Calculated properties

Calculations on an F atom (bonded to B; accepting 2 H bonds from O; one of 3 alike) of intact adsorbed BF3 on hydroxylated α-Al2O3(0001), with 15.3 bridging OH per nm² (coverage 0.73 per nm²) with r²SCAN+rVV10 yield a d_F-B of 1.39 Å, a closest H···acceptor contact distance in hydrogen bonds received from O–H groups of 2.16 Å and a height h above the top non-H atom of the adsorbate-free slab of 2.2 Å. Calculations on an F atom (bonded to B; one of 2 alike) of intact adsorbed BF3 on amorphous SiO2 with 4.1 OH per nm² (coverage 0.69 per nm²) with r²SCAN+rVV10 (remark: one small patch, and a learned potential made the glass; the surface is metastable, as it has a lower form; at best metastable, as a reacted form is lower) yield a d_F-B of 1.35 Å and a height h above the top non-H atom of the adsorbate-free slab of 1.6 Å. Calculations on F replacing N complexed with B replacing Ga in GaN (q = 0, C3v) with DFT (r2SCAN) yield a F-B bond distance at the defect site of 1.440 Å and a total magnetic moment (spin contribution) of 0 μ_B.